Crystal  Symmetry  Case  Theory  Remark  Result
tetragonal V3Mo2Ru (101) surface  P4/mmm, no. 123  11.4 Å slab  MGGAC  -  density of states within about 0.2 eV of the Fermi level 0.727 states/eV per atom
Y5Au4Al  P4/mmm  (110) surface, 5.0 Å film  GAM  doubtful  density of states within about 0.2 eV of the Fermi level 1.162 states/eV per atom
tetragonal RuRh4Al5 (110) surface  P4/mmm, no. 123  4.2 Å slab  optB88-vdW  -  density of states within about 0.2 eV of the Fermi level 0.720 states/eV per atom
trigonal Nb2Ru (10-10) surface  P-3m1, no. 164  3.9 Å slab  DFT (LDA)  -  density of states within about 0.2 eV of the Fermi level 1.351 states/eV per atom
SrLa3Zn2  P4/mmm  (101) surface, 10.9 Å film  DFT-PBEsol  -  density of states within about 0.2 eV of the Fermi level 1.390 states/eV per atom
HfPt2Cu  I4/mmm  -  MS-B86bl  -  density of states within about 0.2 eV of the Fermi level 0.360 states/eV per atom; mean Fermi velocity 6.024 10⁵ m/s
tetragonal Ta2NbGa2 (100) surface  P4/mbm, no. 127  13.7 Å slab  DFT (LDA)  -  density of states within about 0.2 eV of the Fermi level 0.623 states/eV per atom
tetragonal LaRhPdGa2 (100) surface  P4/nmm, no. 129  4.3 Å slab  vdW-DF3-opt2  -  density of states within about 0.2 eV of the Fermi level 0.467 states/eV per atom